Calculated properties

r2SCAN predicts that orthorhombic LaYScGaC [Pmmm, #47] (-1.6% biaxial strain in the (001) plane) has a longest distance from Sc to its first shell of neighbours of 2.234 Å and a strain normal to the (001) plane of 0.953 %.